Simulation summary

Calculations on PbC₂O₄ (space group C2/c, #15) with r2SCAN+rVV10 yield a shortest O–neighbor distance in the first coordination shell of 1.256 angstrom and a distance from O to its farthest first-shell neighbor of 1.267 angstrom. With DFT (r2SCAN), we obtain for AlGaNb2O8 (space group Cm) a shortest O–neighbor distance in the first coordination shell of 1.793 angstrom and a distance from O to its farthest first-shell neighbor of 2.203 angstrom. With hybrid DFT (HSE06), we obtain for Ag₃InP₂O₈ (space group C2/m, #12) a shortest O–neighbor distance in the first coordination shell of 1.517 angstrom and a distance from O to its farthest first-shell neighbor of 1.551 angstrom. Calculations on SeO₂ (space group Pmc2₁, #26) (biaxially strained by -0.75% in the (100) plane) with HSE06+D3 (remark: doubtful: two programs disagree under rev-vdW-DF2) yield a shortest O–neighbor distance in the first coordination shell of 1.618 angstrom. With HSE06+D3, we obtain for C₆H₆N₂O₄S (space group Cc, #9) a shortest O–neighbor distance in the first coordination shell of 1.223 angstrom and a distance from O to its farthest first-shell neighbor of 1.424 angstrom. With hybrid DFT (HSE06), we obtain for R-Nb₂O₅ a shortest O–neighbor distance in the first coordination shell of 1.756 angstrom and a distance from O to its farthest first-shell neighbor of 2.185 angstrom. With hybrid DFT (HSE06), we obtain for Ca3WO6 (space group P21/c) a shortest O–neighbor distance in the first coordination shell of 1.912 angstrom and a distance from O to its farthest first-shell neighbor of 1.931 angstrom. With DFT (r2SCAN), we obtain for PbTiGeO₅ (space group C2/c, #15) (remark: doubtful: two programs disagree under PBEsol) a shortest O–neighbor distance in the first coordination shell of 1.760 angstrom.